compound & symmetry & case & method & remark & result \\
\hline
AuSnSb & P3m1, No. 156 & neutral Sn antisite on the Au site, 27-atom host supercell, chemical potentials taken from the elemental phases & PET-MAD-S 1.6 (machine-learned potential) & - & formation enthalpy 0.5 eV \\
BaCaZn & - & thin film exposing the (100) face, ca. 14 Å thick, in the ordered crystal's own setting, outermost Ca sites occupied by Sr & vdW-DF3-opt2 & - & work function Φ 2.9 eV \\
Hf2ZrNi & P4/mmm & Ta substituting for Hf, 1 in 16 & r²SCAN & doubtful & doped-site bond distance d$_{avg}$, averaged over the 4 nearest neighbours 2.641 Å \\
SC16 GaAs & Pa-3 & Bi substituting for Ga, 1 in 16 & PBEsol+D3(BJ) & - & computed E$_{gap}$ (HOMO-LUMO) 0.000 eV \\
Mg$_4$Rh$_2$Ag$_3$ & P$\bar{3}$m1, No. 164 & (10$\bar{1}$0) face, film thickness 15.4 Å & DFT-LDA & - & electronic density of states near the Fermi level (within about 0.2 eV) 0.374 states/eV per atom \\
TiInNi$_2$O$_6$ & R3, No. 146 & - & MGGAC & - & net magnetization 0.3 μ_B/atom \\
Mg$_2$SeI$_2$ & P$\bar{3}$m1, No. 164 & - & SCAN+rVV10 & - & formation energy per atom -1.4 eV/atom \\
ordered CsSrP$_{0.5}$As$_{0.5}$ & P4mm, No. 99 & substitutional Si on the As site, dopant: Si, 12.5% & GGA-PBEsol & - & total magnetic moment per cell 1 Bohr magnetons \\
BaGaSnH & P3m1, No. 156 & (11$\bar{2}$0) face, film thickness 11.3 Å & r²SCAN & - & electron affinity 3.3 eV \\
La$_3$Cu$_4$Al$_3$In & R3m, No. 160 & - & GGA-PBEsol & - & mean atomic volume 21 Å3/atom \\
ZrRhNiIn & F$\bar{4}$3m, No. 216 & substitutional Cd on the In site, 1 out of 8 & GGA-PBEsol & - & substitution energy E$_{sub}$ 0.5 eV \\
PdAl3 & Pnma & - & BEEF-vdW & doubtful: it includes the strain energy of another functional's geometry & formation energy per atom -0.4 eV/atom \\